DFT results

one Ar atom on suspended graphene containing a double vacancy with its 4 rim C atoms replaced by O (at the TS for diffusion through the layer) was studied in r2SCAN+rVV10, where its mean in-plane outward displacement of the nearest O atoms from the guest (pore widening) equals 0.24 Å.

Within HSE06 on r2SCAN+rVV10 geometries, non-polar orthorhombic (Pbcn) HfO2 with La on 3.12% of the cation sites, Y on 3.12% of the cation sites and compensating vacancies on 1.56% of the O sites (stress-free, one quasi-random Hf30LaYO63 cell) (remark: not checked against measurements) is found to have a calculated bandgap (counting any defect levels) of 5.05 eV.

The reaction ZnEt2 → ZnEt* + Et* (dissociative adsorption) on adsorbate-free Ti(0001) (lateral cell area of 1.19 nm²) was studied in r2SCAN+rVV10 (remark: r2SCAN+rVV10's magnetism here may be an artefact), where its d(Zn–C) at the TS (bond cleaved) equals 2.95 Å and its lower-bound estimate of the transition structure's imaginary frequency equals 59 cm^-1.

The recoil ejection of Cu from the surface of clean (110) surface of copper (cell 0.72 nm², 0 K, top Cu atom (the highest in the slab, 7 Cu-Cu bonds to the surface) recoiling with 10.89 eV at 50° from the outward normal, azimuth random and open, single trajectory) was studied in r2SCAN molecular dynamics (remark: may be off, as the trajectory didn't conserve energy well), where its rise in potential energy 13.96 fs into the simulation equals 0.60 eV, its rise in potential energy 28.53 fs into the simulation equals 1.01 eV, its rise in potential energy 43.4 fs into the simulation equals 1.50 eV, its rise in potential energy 60.38 fs into the simulation equals 2.01 eV, its rise in potential energy 79.55 fs into the simulation equals 2.53 eV and its rise in potential energy 103.18 fs into the simulation equals 3.34 eV.

Within ωB97M-V//ωB97X-D3(BJ) (ωB97X-V for some structures), the prereaction complex for gas-phase formation of Ni(C2H5)I(PF3)3 from Ni(PF3)3 and CH3CH2I by oxidative addition (OA) (2S+1 = 1) (remark: not checked against measurements) is found to have an enthalpy change from the free reactants at 298 K of -82.8 kJ mol⁻¹.

A Zn atom (bonded to 4 O at 1.87 to 2.20 Å) in a-GaZnO (Ga:Zn = 1:2) (sample 6, generated by quenching, no defect introduced) was studied in HSE06 on r2SCAN geometries (remark: such values missed their lab check; a learned potential made the glass; the sign means little, as η is near 1), where its ⁶⁷Zn NMR quadrupolar coupling parameter C_Q equals -42.4 MHz.

A Cd–Zn defect pair (Cd_Ga–Zn_Ga) in wurtzite gallium(III) nitride (Q = 0, S = 1, ~C1) was studied in HSE06, where its integrated spin density summed over all Cd sites equals 0.07 electrons, its integrated spin density summed over all Ga sites equals -0.05 electrons, its integrated spin density summed over all N sites equals 1.95 electrons and its integrated spin density summed over all Zn sites equals 0.03 electrons.

Within optB88-vdW//rev-vdW-DF2, isomerization of cyclic CCHCHCHCH(ads) to CHCHCHCHC(ads) over Al/Ru-terminated RuAl (110) (remark: the same calculation in rev-vdW-DF2 missed its lab check) is found to have an energy barrier for the surface reaction from the adsorbed initial state of 0.58 eV.